First-principles data

With r2SCAN+rVV10, we obtain for carbon dioxide (space group Cmce, no. 64) (at 2 GPa) a lowest optical-branch frequency at the BZ center (negative for an imaginary mode) of 84.82 1/cm.
Calculations on Fe₃Al₂Ga (space group P-3m1, no. 164) with LDA yield a lowest optical-branch frequency at the BZ center (negative for an imaginary mode) of 160.2 1/cm.
Calculations on NiCuAl₄ (space group C2/m, no. 12) with MACE-MPA-0 (machine-learned potential) yield a lowest optical-branch frequency at the BZ center (negative for an imaginary mode) of 80.19 1/cm.
With r2SCAN+D3(BJ), we obtain for C4H3BrN2 (space group P21/c) (at 3 GPa) a lowest optical-branch frequency at the BZ center (negative for an imaginary mode) of 34.47 1/cm.